DFT results

Within DFT-r2SCAN, a neutral ruthenium vacancy defect (VRu) in cubic RuPd7 (Fm-3m) (supercell of 32 atoms) is found to have a mean outward shift of the defect site's first shell of neighbours of 0.017 Å and a largest shift of a host atom of 0.017 Å.
monoclinic Nb13PtB14 (C2) was studied in DFT-r2SCAN, where its lattice constant a equals 11.70 Å, its lattice constant b equals 8.799 Å and its lattice constant c equals 7.292 Å.
A neutral selenium vacancy defect (VSe) (site 1 of 5) in trigonal In7GaTe3Se5 (P3m1) (48-atom cell, chemical potentials of the pure elements) was studied in SOGGA11 (remark: doubtful: it includes the strain energy of another functional's geometry), where its formation energy equals 1.77 eV.
A (11-20) slab of rhombohedral BaSrIrGa (R3m) (4.3 Å slab) was studied in DFT-r2SCAN, where its surface energy equals 0.53 J/m².
A (100)-oriented slab of LaPtRhGe2 (~8 Å thick, indexed on the ordered crystal's axes) was studied in DFT-PBEsol, where its work function equals 4.09 eV.
Au3Ag2In (P-6m2) was studied in MS-PBEl, where its density of states within about 0.4 eV of the Fermi level equals 0.307 states/eV per atom.
MgYPd4Pb2 (C2/m) was studied in BEEF-vdW, where its density of states within about 0.4 eV of the Fermi level equals 0.432 states/eV per atom.
Within DFT-r2SCAN, barium-site calcium (CaBa) (9-fold site) in trigonal Ba3SrPt2O9 (P-3m1) (1 out of 6) is found to have a density of states within about 0.4 eV of the Fermi level of 0.661 states/eV per atom.
Within rVV10, Nb substituting for Zr in Y4ZrSi3 (P-31m) (1 in 4) (remark: doubtful: it includes the strain energy of another functional's geometry) is found to have a substitution energy of 0.51 eV.
A (010) slab of monoclinic Sr2ZnNBi (P21/m) (8.4 Å slab) was studied in DFT-HSE06, where its theoretical smallest direct gap equals 1.204 eV.
Within r²SCAN+rVV10, a neutral hafnium-on-palladium antisite (HfPd) in trigonal Hf2PdNi3Al2 (P3m1) (32-atom cell, chemical potentials of the pure elements) is found to have a formation energy of 3.07 eV.
Co substituting for Ru (site 2 of 3) in V2Mn3Ru3 (R3m) (1 in 12) was studied in DFT-r2SCAN (remark: doubtful), where its density of states within about 0.4 eV of the Fermi level equals 0.659 states/eV per atom, its spin polarisation near the Fermi level equals 31.81 %, its net spin moment of the cell equals 28.73 μB and its largest spin moment on one atom equals 3.785 μB.
A (010) slab of monoclinic In2Ga3P4As (Cm) (6.0 Å slab) was studied in DFT-HSE06, where its theoretical smallest direct gap equals 1.480 eV.
Within B1WC, rhombohedral Sc7NiI12 (R-3) (remark: doubtful) is found to have a theoretical widest gap near the Fermi level of 1.086 eV.
The (101) surface of Cu2ZnI4 (I-42m) (10.6 Å film) was studied in sX-LDA, where its electron affinity equals 3.21 eV.
rhombohedral Pb3Sn2Se4Te (R3m) was studied in DFT (LDA), where its theoretical band gap equals 0.21 eV.
In2Al3P5 (R3m) was studied in DFT-PBEsol, where its volume equals 22.4 Å³ per atom.
A neutral platinum vacancy defect (VPt) (5-fold site) in tetragonal La2Pt3AuAl4 (P-4m2) (supercell of 40 atoms) was studied in DFT-HSE06, where its density of states within about 0.4 eV of the Fermi level equals 0.534 states/eV per atom.
Within DFT-PBEsol, a neutral magnesium vacancy defect (VMg) in a sheet of Mg2SeI2 (35-atom cell, chemical potentials of the pure elements) is found to have a formation energy of 4.56 eV.
Within DFT-r2SCAN, LiCl (P63/mmc) is found to have a theoretical widest gap near the Fermi level of 7.343 eV and a theoretical gap between filled and empty levels of 7.343 eV. Experimentally, LiCl (NaCl structure, Fm-3m) has a band gap of 9.4 eV.
Within DFT-PBEsol, a neutral ytterbium-on-manganese antisite (YbMn) in spinel Yb2MnS4 (supercell of 28 atoms) (remark: doubtful) is found to have a density of states within about 0.4 eV of the Fermi level of 2.616 states/eV per atom, a spin polarisation near the Fermi level of 69.64 % and a net spin moment of the cell of 7 μB.
Within DFT-HSE06, In2Ga3P3S3 (Pm) is found to have a theoretical widest gap near the Fermi level of 2.167 eV and a theoretical gap between filled and empty levels of 2.167 eV.
A (100) slab of tetragonal Pd2Au2Bi (P4/mbm) (7.2 Å slab) was studied in DFT-r2SCAN, where its density of states within about 0.2 eV of the Fermi level equals 0.397 states/eV per atom.
A (001) slab of tetragonal Fe8Sn (I4/mmm) (3.6 Å slab) was studied in DFT-PBEsol, where its surface energy equals 2.42 J/m².
A (10-10) slab of ε-tantalum nitride (P-62m) (16.5 Å slab) was studied in WC, where its density of states within about 0.2 eV of the Fermi level equals 0.242 states/eV per atom.
Within DFT-PBEsol, Ge4SnSiN8 (R3m) is found to have a longitudinal speed of sound in a polycrystal of 8.367 km/s, a transverse speed of sound in a polycrystal of 5.039 km/s and an elastic Debye temperature of 764.8 K.
Within DFT-HSE06, trigonal Zr3Ir2RhAl3 (P31m) is found to have a density of states within about 0.4 eV of the Fermi level of 0.449 states/eV per atom.
Within DFT-PBEsol, a neutral Na interstitial in NaBa3Ru2O9 (P-3m1) (30-atom cell, from the pure elements) is found to have a formation energy of 0.96 eV.
Within WC, tetragonal Cs2O8IBr (I-4m2) (remark: doubtful: it includes the strain energy of another functional's geometry) is found to have a formation energy of -0.51 eV per atom.
A neutral O vacancy in H4FeO2Br2 (C2/m) (36-atom cell) was studied in DFT-r2SCAN, where its net spin moment of the cell equals 16 μB and its largest spin moment on one atom equals 3.517 μB.
The (11-20) surface of GdTlSe2 (R-3m) (6.2 Å film) was studied in DFT-PBEsol, where its largest spin moment on one atom equals 6.930 μB.
The (110) surface of Mn2FeGa (F-43m) (6.0 Å film) was studied in DFT-PBEsol (remark: doubtful: the cells may be in different spin or electronic states, so their differences needn't come from the stated change), where its largest spin moment on one atom equals 3.205 μB.